Computed values

* LiSiS (P-3m1): r2SCAN+rVV10 E$_{form}$ -0.91 eV per atom
* tetragonal CuInSn$_2$P$_4$ (I$\bar{4}$, #82): r2SCAN meta-GGA E$_{form}$ -0.19 eV per atom